a (112̄0)-oriented Sc₂TeS surface [P6₃/mmc] (3.8 Å thick layer) was studied in r2SCAN, where its density of states N(E) averaged over approximately EF ± 0.4 eV equals 0.706 states/eV per atom. Within SG4, TiMoSSe₃ [P6̄m2] is found to have a density of states N(E) averaged over approximately EF ± 0.4 eV of 0.364 states/eV per atom. Hf_Ta in 2Ha-tantalum(IV) selenide (1 out of 8) was studied in BEEF-vdW (remark: doubtful: the cells may differ in a second way, such as a distortion that only some of them made, so their differences needn't come from the stated change), where its density of states N(E) averaged over approximately EF ± 0.4 eV equals 0.592 states/eV per atom. Within SOGGA, a neutral Sr vacancy (7-fold site) in Sr8In2P [P-1] (33-atom cell) is found to have a density of states N(E) averaged over approximately EF ± 0.4 eV of 0.930 states/eV per atom. Within PBEsol, La₁₀Ge₃As₃ [P6̄2m] is found to have a density of states N(E) averaged over approximately EF ± 0.4 eV of 1.020 states/eV per atom. Within r2SCAN, a neutral N interstitial in HfCo4Ag [F-43m] (24-atom cell) is found to have a density of states N(E) averaged over approximately EF ± 0.4 eV of 0.815 states/eV per atom, a spin polarization ratio near the Fermi energy of -52.97 %, a M_tot per cell of 21.25 Bohr magnetons and a largest atomic spin magnetic moment of 1.794 Bohr magnetons. A neutral Al-on-Ni antisite in ScHf2NiCu2Al3 [Amm2] (36-atom cell) was studied in r2SCAN, where its density of states N(E) averaged over approximately EF ± 0.4 eV equals 0.500 states/eV per atom. Within HSE06, a neutral Cu vacancy in LaCu2GaGe [I4mm] (25-atom cell) is found to have a density of states N(E) averaged over approximately EF ± 0.4 eV of 0.330 states/eV per atom. V_Zr⁰ in Zr₂WMo₃ intermetallic [R3̄m] (cell size N_atoms = 24) was studied in r2SCAN, where its density of states N(E) averaged over approximately EF ± 0.4 eV equals 0.785 states/eV per atom. LaRuSi2 [P21/m] was studied in MS0, where its density of states N(E) averaged over approximately EF ± 0.4 eV equals 0.393 states/eV per atom. Within PBEsol, Zr₄NbZn₃ intermetallic [P4/mmm] is found to have a density of states N(E) averaged over approximately EF ± 0.4 eV of 0.848 states/eV per atom. Within revTPSS, In_Ge in iron tin germanide Fe₃Sn₂Ge [P6/mmm] (1 out of 6) (remark: not the ground state) is found to have a density of states N(E) averaged over approximately EF ± 0.4 eV of 0.681 states/eV per atom, a spin polarization ratio near the Fermi energy of -17.63 % and a largest atomic spin magnetic moment of 2.236 Bohr magnetons. Within r²SCAN+SOC, Bi_W (site 1 of 4) in Nb₂W₂CN₃ [P3m1] (doped with 8.33% bismuth) is found to have a density of states N(E) averaged over approximately EF ± 0.4 eV of 0.259 states/eV per atom. Co₄Cu intermetallic [I4/mmm] was studied in PBEsol, where its density of states N(E) averaged over approximately EF ± 0.4 eV equals 1.117 states/eV per atom, its spin polarization ratio near the Fermi energy equals -57.95 % and its largest atomic spin magnetic moment equals 1.612 Bohr magnetons. Ta3Sn [Pm-3n] was studied in HSE06, where its density of states N(E) averaged over approximately EF ± 0.4 eV equals 0.770 states/eV per atom. Within mBEEF, the yttrium nickel copper silicide YNiCuSi₂ [I4̄m2] is found to have a density of states N(E) averaged over approximately EF ± 0.4 eV of 0.390 states/eV per atom.